Computed values

HgMg₃Te₄ [P4̄3m, #215]; r²SCAN's harmonic phonons; zero-point shift of the gap at a fixed lattice, with r2SCAN's phonons: -71 meV; shift of the gap at 300 K at a fixed lattice, with r2SCAN's phonons: -192 meV
CaBe2P2 [P-3m1]; r²SCAN's harmonic phonons; zero-point shift of the gap at a fixed lattice, with r2SCAN's phonons: -92 meV; shift of the gap at 300 K at a fixed lattice, with r2SCAN's phonons: -115 meV